With DFT (PBE), we obtain for Hf2ZrSiO8 (Cm) (at 5 GPa) a cell parameter a of 14.71 Å, a lattice parameter b of 3.198 Å, a c-axis length of 6.176 Å, a D_calc of 6.909 g/cm3, a mean nearest-neighbor separation of 1.887 Å and a min. Si–1NN distance of 1.680 Å.

Calculations on MgCd2Zn3O6 (P3m1) ((0001) plane strained biaxially by -1%) with DFT-LDA yield a cell parameter a of 3.239 Å, a c-axis length of 16.41 Å, a D_calc of 6.028 g/cm3, a mean nearest-neighbor separation of 1.959 Å, a distance from oxygen to the furthest atom in its first coordination sphere of 2.156 Å and a strain perpendicular to the (0001) plane of 0.959 %.

Calculations on Ag5CuSn2 (Pm) with DFT (PBEsol) yield a cell parameter a of 5.046 Å, a lattice parameter b of 4.705 Å, a c-axis length of 5.892 Å, a D_calc of 9.977 g/cm3, a mean nearest-neighbor separation of 2.849 Å and a β (conventional cell) of 90.34 deg.

Calculations on Zn3S2Se (P3m1) ((0001) plane strained biaxially by +2.4%) with DFT (PBEsol) yield a cell parameter a of 3.948 Å, a c-axis length of 18.61 Å, a D_calc of 4.484 g/cm3, a mean nearest-neighbor separation of 2.357 Å, a min. Zn–1NN distance of 2.321 Å and a distance from zinc to the furthest atom in its first coordination sphere of 2.445 Å.